amorphous In-Ga-Zn oxide (In:Ga:Zn = 2:1:1), O atom (neighbours Ga at 1.92 Å (which has 5 O), In at 2.06 Å (4 O), Zn at 2.07 Å (4 O), Zn at 2.08 Å (4 O); 3.68 Å from the defect) at an O vacancy holding one H (charge 0; as H on metal; the missing O was bonded to 3 In and 1 Zn; nearest metals In at 2.0 Å, In at 2.1 Å, In at 2.4 Å, Zn at 2.5 Å and Zn at 3.5 Å) by HSE06 on r2SCAN geometries (remark: not checked against measurements; a learned potential made the glass; it may ionize in a larger cell; this form is never the stable one in HSE06) => isotropic component of the ¹⁷O hyperfine tensor -47.8 MHz, oxygen-17 principal hyperfine parameter A of smallest magnitude -37.7 MHz, intermediate-magnitude principal value of the ¹⁷O hyperfine tensor -37.9 MHz, ¹⁷O HFC tensor principal value of greatest magnitude -67.7 MHz
amorphous multicomponent oxide with In, Ga and Zn cations in a mole ratio of 2:3:1, O atom (neighbours Ga at 1.99 Å (which has 5 O), Ga at 2.01 Å (6 O), In at 2.17 Å (5 O), In at 2.49 Å (6 O); 2.28 Å from the defect) at an O vacancy with one H 2.3 Å away (charge 0; as H on metal; the missing O was bonded to 2 In and 1 Ga; the metals nearest to the vacant site are Ga at 1.6 Å, In at 1.9 Å, In at 3.3 Å, In at 3.4 Å and Ga at 3.6 Å) by HSE06 on r2SCAN geometries (remark: not checked against measurements; a learned potential made the glass; this form is never the stable one in HSE06) => isotropic component of the ¹⁷O hyperfine tensor -52.1 MHz, oxygen-17 principal hyperfine parameter A of smallest magnitude -37.5 MHz, intermediate-magnitude principal value of the ¹⁷O hyperfine tensor -37.7 MHz, ¹⁷O HFC tensor principal value of greatest magnitude -81.0 MHz
amorphous In-Zn oxide (In:Zn = 5:1), O atom (neighbours In at 2.13 Å (which has 5 O), In at 2.13 Å (6 O), In at 2.17 Å (4 O), Zn at 2.21 Å (5 O); 2.9 Å from the defect) at an O vacancy with one H 2.3 Å away (charge 0; as H on metal; the missing O was bonded to 3 In; the metals nearest to the vacant site are In at 1.9 Å, In at 2.1 Å, In at 2.2 Å, In at 2.9 Å and In at 3.3 Å) by r²SCAN (remark: not checked against measurements; a learned potential made the glass; it may ionize in a larger cell; this form is never the stable one in HSE06) => isotropic component of the ¹⁷O hyperfine tensor -41.6 MHz, oxygen-17 principal hyperfine parameter A of smallest magnitude -32.8 MHz, intermediate-magnitude principal value of the ¹⁷O hyperfine tensor -33.3 MHz, ¹⁷O HFC tensor principal value of greatest magnitude -58.8 MHz
amorphous multicomponent oxide with In, Ga and Zn cations in a mole ratio of 1:1:4, O atom (neighbours Zn at 1.89 Å (which has 3 O), Zn at 1.95 Å (4 O), Zn at 1.99 Å (4 O), Zn at 2.19 Å (4 O); 2.89 Å from the defect) at an O vacancy with one H 2.2 Å away (charge 0; as H on metal; the missing O was bonded to 4 Zn; the metals nearest to the vacant site are Zn at 1.5 Å, Zn at 2.3 Å, Zn at 2.9 Å, Zn at 3.1 Å and Zn at 3.2 Å) by LAK on r2SCAN geometries (remark: not checked against measurements; a learned potential made the glass; it may ionize in a larger cell; this form is never the stable one in HSE06) => isotropic component of the ¹⁷O hyperfine tensor -47.0 MHz, oxygen-17 principal hyperfine parameter A of smallest magnitude -38.9 MHz, intermediate-magnitude principal value of the ¹⁷O hyperfine tensor -39.4 MHz, ¹⁷O HFC tensor principal value of greatest magnitude -62.9 MHz
non-crystalline In-Ga oxide of metal composition In:Ga = 3:1, O atom (neighbours Ga at 1.89 Å (which has 4 O), Ga at 1.91 Å (3 O), In at 2.38 Å (6 O), In at 2.44 Å (7 O); 3.16 Å from the defect) at an O vacancy with one H 2.6 Å away (charge 0; as H on metal; the missing O was bonded to 2 In and 1 Ga; the metals nearest to the vacant site are Ga at 1.9 Å, In at 2.3 Å, In at 2.3 Å, Ga at 3.0 Å and In at 3.4 Å) by HSE06 on r2SCAN geometries (remark: not checked against measurements; a learned potential made the glass; this form is never the stable one in HSE06) => isotropic component of the ¹⁷O hyperfine tensor -39.9 MHz, oxygen-17 principal hyperfine parameter A of smallest magnitude -29.7 MHz, intermediate-magnitude principal value of the ¹⁷O hyperfine tensor -30.0 MHz, ¹⁷O HFC tensor principal value of greatest magnitude -60.1 MHz
amorphous In-Ga oxide (In:Ga = 1:5), O atom (neighbours Ga at 1.96 Å (which has 4 O), Ga at 1.98 Å (5 O), Ga at 2.07 Å (6 O), In at 2.28 Å (5 O); 2.75 Å from the defect) at an O vacancy holding one H (charge 0; as H on metal; the missing O was bonded to 3 Ga; nearest metals Ga at 1.8 Å, Ga at 2.1 Å, Ga at 2.1 Å, In at 3.2 Å and Ga at 3.4 Å) by LAK on r2SCAN geometries (remark: not checked against measurements; a learned potential made the glass; it may ionize in a larger cell; this form is never the stable one in HSE06) => isotropic component of the ¹⁷O hyperfine tensor -53.6 MHz, oxygen-17 principal hyperfine parameter A of smallest magnitude -46.4 MHz, intermediate-magnitude principal value of the ¹⁷O hyperfine tensor -46.5 MHz, ¹⁷O HFC tensor principal value of greatest magnitude -68.0 MHz
amorphous multicomponent oxide with In, Ga and Zn cations in a mole ratio of 10:1:1, O atom (neighbours Ga at 1.93 Å (which has 4 O), In at 2.10 Å (4 O), In at 2.26 Å (5 O), In at 2.29 Å (4 O); 5.27 Å from the defect) at an O vacancy holding one H (charge 0; as H on metal; the missing O was bonded to 2 In and 1 Ga; nearest metals Ga at 2.1 Å, In at 2.4 Å, In at 2.8 Å, In at 3.2 Å and In at 3.5 Å) by LAK on r2SCAN geometries (remark: not checked against measurements; a learned potential made the glass; it may ionize in a larger cell; this form is never the stable one in HSE06) => isotropic component of the ¹⁷O hyperfine tensor -96.0 MHz, oxygen-17 principal hyperfine parameter A of smallest magnitude -87.0 MHz, intermediate-magnitude principal value of the ¹⁷O hyperfine tensor -87.0 MHz, ¹⁷O HFC tensor principal value of greatest magnitude -116 MHz
non-crystalline Ga-Zn oxide of metal composition Ga:Zn = 1:1, O atom (neighbours Ga at 1.90 Å (which has 3 O), Ga at 1.95 Å (4 O), Zn at 1.99 Å (4 O), Zn at 2.15 Å (4 O); 1.58 Å from the defect) at an O vacancy (charge +1; the missing O was bonded to 2 Ga and 1 Zn; nearest metals Ga at 1.6 Å, Ga at 2.0 Å, Zn at 2.4 Å, Zn at 3.1 Å and Zn at 3.2 Å) by r²SCAN (remark: not checked against measurements; a learned potential made the glass; this form is never the stable one in HSE06) => isotropic component of the ¹⁷O hyperfine tensor -47.8 MHz, oxygen-17 principal hyperfine parameter A of smallest magnitude -37.7 MHz, intermediate-magnitude principal value of the ¹⁷O hyperfine tensor -37.9 MHz, ¹⁷O HFC tensor principal value of greatest magnitude -67.8 MHz
amorphous multicomponent oxide with In, Ga and Zn cations in a mole ratio of 3:2:1, O atom (neighbours Ga at 1.85 Å (which has 4 O), In at 2.07 Å (4 O), In at 2.22 Å (5 O); 2.97 Å from the defect) at an O vacancy holding one H (charge 0; as H on metal; the missing O was bonded to 4 In; nearest metals In at 2.1 Å, In at 2.1 Å, In at 2.1 Å, In at 2.6 Å and In at 2.9 Å) by HSE06 on r2SCAN geometries (remark: not checked against measurements; a learned potential made the glass; it may ionize in a larger cell; this form is never the stable one in HSE06) => isotropic component of the ¹⁷O hyperfine tensor -17.2 MHz, oxygen-17 principal hyperfine parameter A of smallest magnitude -7.4 MHz, intermediate-magnitude principal value of the ¹⁷O hyperfine tensor -7.6 MHz, ¹⁷O HFC tensor principal value of greatest magnitude -36.7 MHz
a-Ga₂O₃, O atom (neighbours Ga at 1.79 Å (which has 3 O), Ga at 1.90 Å (5 O), Ga at 2.21 Å (5 O); 2.64 Å from the defect) at an O vacancy with one H 2.1 Å away (charge 0; as H on metal; the missing O was bonded to 3 Ga; the metals nearest to the vacant site are Ga at 1.1 Å, Ga at 1.8 Å, Ga at 3.0 Å, Ga at 3.5 Å and Ga at 3.7 Å) by HSE06 on r2SCAN geometries (remark: not checked against measurements; a learned potential made the glass; this form is never the stable one in HSE06) => isotropic component of the ¹⁷O hyperfine tensor -32.1 MHz, oxygen-17 principal hyperfine parameter A of smallest magnitude -14.6 MHz, intermediate-magnitude principal value of the ¹⁷O hyperfine tensor -15.3 MHz, ¹⁷O HFC tensor principal value of greatest magnitude -66.3 MHz
a-InGaZnO₄, O atom (neighbours Ga at 1.85 Å (which has 3 O), Zn at 1.91 Å (3 O), Zn at 1.98 Å (4 O); 2.87 Å from the defect) at an O vacancy holding one H (charge 0; as H on metal; the missing O was bonded to 2 Ga and 2 Zn; nearest metals Zn at 1.7 Å, Zn at 2.0 Å, Ga at 2.2 Å, Ga at 2.4 Å and Zn at 3.4 Å) by r²SCAN (remark: not checked against measurements; a learned potential made the glass; this form is never the stable one in HSE06) => isotropic component of the ¹⁷O hyperfine tensor -49.5 MHz, oxygen-17 principal hyperfine parameter A of smallest magnitude -37.9 MHz, intermediate-magnitude principal value of the ¹⁷O hyperfine tensor -38.2 MHz, ¹⁷O HFC tensor principal value of greatest magnitude -72.3 MHz
non-crystalline Ga-Zn oxide of metal composition Ga:Zn = 2:1, O atom (neighbours Ga at 1.80 Å (which has 3 O), Ga at 1.84 Å (4 O), Zn at 2.00 Å (4 O); 2.81 Å from the defect) at an O vacancy (charge +1; the missing O was bonded to 2 Ga and 1 Zn; nearest metals Ga at 1.7 Å, Ga at 1.7 Å, Zn at 2.1 Å, Zn at 3.6 Å and Zn at 3.8 Å) by r²SCAN (remark: not checked against measurements; a learned potential made the glass; this form is never the stable one in HSE06) => isotropic component of the ¹⁷O hyperfine tensor -34.5 MHz, oxygen-17 principal hyperfine parameter A of smallest magnitude -24.5 MHz, intermediate-magnitude principal value of the ¹⁷O hyperfine tensor -24.9 MHz, ¹⁷O HFC tensor principal value of greatest magnitude -54.1 MHz
non-crystalline Ga-Zn oxide of metal composition Ga:Zn = 1:5, O atom (neighbours Zn at 1.90 Å (which has 4 O), Zn at 1.96 Å (3 O), Zn at 2.01 Å (4 O); 1.62 Å from the defect) at an O vacancy holding one H (charge 0; as H on metal; the missing O was bonded to 2 Ga and 1 Zn; nearest metals Ga at 1.9 Å, Ga at 2.1 Å, Zn at 2.5 Å, Zn at 2.8 Å and Zn at 2.8 Å) by r²SCAN (remark: not checked against measurements; a learned potential made the glass; it may ionize in a larger cell; this form is never the stable one in HSE06) => isotropic component of the ¹⁷O hyperfine tensor -41.9 MHz, oxygen-17 principal hyperfine parameter A of smallest magnitude -26.4 MHz, intermediate-magnitude principal value of the ¹⁷O hyperfine tensor -26.8 MHz, ¹⁷O HFC tensor principal value of greatest magnitude -72.4 MHz
non-crystalline Ga-Zn oxide of metal composition Ga:Zn = 5:1, O atom (neighbours Ga at 1.84 Å (which has 4 O), Zn at 1.87 Å (4 O), Ga at 1.91 Å (3 O); 2.93 Å from the defect) at an O vacancy holding one H (charge 0; as H on metal; the missing O was bonded to 3 Ga; nearest metals Ga at 2.0 Å, Ga at 2.0 Å, Ga at 2.1 Å, Ga at 3.2 Å and Ga at 3.4 Å) by r²SCAN (remark: not checked against measurements; a learned potential made the glass; it may ionize in a larger cell; this form is never the stable one in HSE06) => isotropic component of the ¹⁷O hyperfine tensor -156 MHz, oxygen-17 principal hyperfine parameter A of smallest magnitude -148 MHz, intermediate-magnitude principal value of the ¹⁷O hyperfine tensor -149 MHz, ¹⁷O HFC tensor principal value of greatest magnitude -170 MHz
amorphous Ga-Zn oxide (Ga:Zn = 1:2), O atom (neighbours Ga at 1.81 Å (which has 4 O), Zn at 1.90 Å (4 O), Zn at 1.93 Å (4 O); 3.19 Å from the defect) at an O vacancy holding one H (charge 0; as H on metal; the missing O was bonded to 2 Ga and 1 Zn; nearest metals Ga at 1.7 Å, Ga at 2.0 Å, Zn at 2.1 Å, Zn at 2.5 Å and Zn at 3.4 Å) by HSE06 on r2SCAN geometries (remark: not checked against measurements; a learned potential made the glass; this form is never the stable one in HSE06) => isotropic component of the ¹⁷O hyperfine tensor -70.9 MHz, oxygen-17 principal hyperfine parameter A of smallest magnitude -61.8 MHz, intermediate-magnitude principal value of the ¹⁷O hyperfine tensor -62.0 MHz, ¹⁷O HFC tensor principal value of greatest magnitude -88.8 MHz
amorphous In-Ga-Zn oxide (In:Ga:Zn = 1:4:1), O atom (neighbours Ga at 1.84 Å (which has 4 O), Ga at 1.88 Å (3 O), Ga at 2.12 Å (5 O); 2.75 Å from the defect) at an O vacancy with one H 2.2 Å away (charge 0; as H on metal; the missing O was bonded to 3 Ga; the metals nearest to the vacant site are Ga at 1.6 Å, Ga at 1.7 Å, Ga at 2.4 Å, Ga at 3.7 Å and Ga at 3.7 Å) by LAK on r2SCAN geometries (remark: not checked against measurements; a learned potential made the glass; this form is never the stable one in HSE06) => isotropic component of the ¹⁷O hyperfine tensor -35.3 MHz, oxygen-17 principal hyperfine parameter A of smallest magnitude -25.3 MHz, intermediate-magnitude principal value of the ¹⁷O hyperfine tensor -25.6 MHz, ¹⁷O HFC tensor principal value of greatest magnitude -55.0 MHz
amorphous multicomponent oxide with In, Ga and Zn cations in a mole ratio of 5:1:6, O atom (neighbours Zn at 1.91 Å (which has 4 O), Zn at 2.06 Å (4 O), Zn at 2.07 Å (4 O), In at 2.14 Å (2 O); 3.1 Å from the defect) at an O vacancy holding one H (charge 0; as H on metal; the missing O was bonded to 2 In and 2 Zn; nearest metals In at 1.6 Å, In at 2.1 Å, Zn at 2.3 Å, Zn at 3.1 Å and Zn at 3.5 Å) by LAK on r2SCAN geometries (remark: not checked against measurements; a learned potential made the glass; it may ionize in a larger cell; this form is never the stable one in HSE06) => isotropic component of the ¹⁷O hyperfine tensor -48.6 MHz, oxygen-17 principal hyperfine parameter A of smallest magnitude -38.2 MHz, intermediate-magnitude principal value of the ¹⁷O hyperfine tensor -38.4 MHz, ¹⁷O HFC tensor principal value of greatest magnitude -69.2 MHz
amorphous In-Ga-Zn oxide (In:Ga:Zn = 4:2:3), O atom (neighbours Ga at 1.83 Å (which has 3 O), In at 2.11 Å (6 O), In at 2.14 Å (4 O); 2.7 Å from the defect) at an O vacancy with one H 3.5 Å away (charge 0; as H on metal; the missing O was bonded to 1 In, 1 Ga and 2 Zn; the metals nearest to the vacant site are In at 1.7 Å, In at 2.2 Å, In at 2.3 Å, Zn at 2.9 Å and Ga at 3.4 Å) by HSE06 on r2SCAN geometries (remark: not checked against measurements; a learned potential made the glass; this form is never the stable one in HSE06) => isotropic component of the ¹⁷O hyperfine tensor -34.6 MHz, oxygen-17 principal hyperfine parameter A of smallest magnitude -27.1 MHz, intermediate-magnitude principal value of the ¹⁷O hyperfine tensor -27.3 MHz, ¹⁷O HFC tensor principal value of greatest magnitude -49.3 MHz